Task: estimate the HSEsol result for Sn₇Ge₃Si₂ [No. 156].
Answer: calculated bandgap 0.15 eV

Q: What does DFT (LDA) give for Ga2NCl [P-6m2] (at 4 GPa)?
A: The calculated bandgap is 0.00 eV.

Q: What does DFT-PBE give for yttrium aluminum nitride (YAl₃N₄) [No. 12]?
A: The calculated bandgap is 1.82 eV.

Task: estimate the HSEsol result for barium titanium lead oxide (Ba₂TiPbO₆) [No. 38].
Answer: calculated bandgap 1.55 eV

Measurements on Fe3Si (Fm-3m) find a band gap of 0 eV (metallic, no gap).
Q: What does RPBE give for iron silicide (Fe₃Si) [No. 225]?
A: The calculated bandgap is 0.00 eV.

Task: estimate the PBE0@PBE result for GeSiO₄ [No. 4].
Answer: calculated bandgap 6.88 eV

Q: What does optB88-vdW give for hafnium zirconium tin oxide (Hf₂ZrSnO₈) [No. 121]?
A: The calculated bandgap is 3.84 eV.

Task: estimate the DFT-PBE result for magnesium indium aluminum oxide (MgInAlO₄) [No. 160] (uniaxial strain ∥ [11̄00]: +2%).
Answer: calculated bandgap 2.64 eV

Task: estimate the GFN1-xTB (tight binding) result for SnSi4C5 [P3m1] (-1.2% biaxial strain in the (0001) plane).
Answer: calculated bandgap 1.95 eV

Task: estimate the rev-vdW-DF2 result for yttrium gallium aluminum nitride (YGaAl₄N₆) [No. 8] (+1% biaxial strain in (001), no Poisson relaxation).
Answer: calculated bandgap 2.68 eV

Q: What does GLLB-SC give for magnesium beryllium zinc sulfide (Mg₃Be₃Zn₂S₈) [No. 12]?
A: The calculated bandgap is 2.46 eV.

Q: What does optB88-vdW give for tantalum tungsten sulfide (TaWS₄) [No. 8]?
A: The calculated bandgap is 0.00 eV.

Task: estimate the DFT-PBE result for intermetallic Mn₂Fe₅Pt [No. 38] (same cell size and shape as Mn₂Fe₅Ni).
Answer: calculated bandgap 0.00 eV

Task: estimate the DFT-HSE06 result for magnesium chromium oxide (MgCrO₄) [No. 141].
Answer: calculated bandgap 3.16 eV

Task: estimate the PBE0 result for spinel Y₂CdS₄ ((001)-plane biaxial strain: -3%).
Answer: calculated bandgap 2.78 eV

Task: estimate the PBE0@PBE result for SnSi2O6 [C222].
Answer: calculated bandgap 5.92 eV

Task: estimate the GFN1-xTB (tight binding) result for an ultrathin sheet of niobium tungsten sulfide (NbW₂S₆) (uniaxial ε = -2.4% along the shortest lattice translation).
Answer: calculated bandgap 0.00 eV

Q: What does rev-vdW-DF2 give for MoVP₂Cl₂ [No. 187]?
A: The calculated bandgap is 0.00 eV.

Q: What does HSE06@PBE give for cubic CsPbI₃ (at 0.5 GPa)?
A: The calculated bandgap is 1.63 eV.

Task: estimate the DFT-PBE result for barium platinum gold arsenide (Ba₂PtAuAs₂) [No. 187].
Answer: calculated bandgap 0.00 eV

Task: estimate the DFT-PBEsol result for CuVOTe [No. 129] ((001)-plane biaxial strain: +1%).
Answer: calculated bandgap 0.00 eV

Q: What does HSEsol give for a sheet of InSbSeTe2 (-1% biaxial strain in its plane)?
A: The calculated bandgap is 1.02 eV.

Q: What does DFT-PBE give for Li4TeSeO8 [Amm2]?
A: The calculated bandgap is 2.72 eV.

Task: estimate the RPBE result for an ultrathin sheet of manganese bismuth scandium telluride (MnBiScTe₄).
Answer: calculated bandgap 0.43 eV